Crystal  Case  Theory  Remark  Shortest Ni-Ti bond length between adsorbate and surface [Å]
NiCp2 adsorbed on bare TiN(100)  coverage 0.86 per nm², intact  rev-vdW-DF2  partly dissociated, with a bond stretched by over 18%; at best metastable, as a reacted form is lower in r2SCAN+rVV10  2.50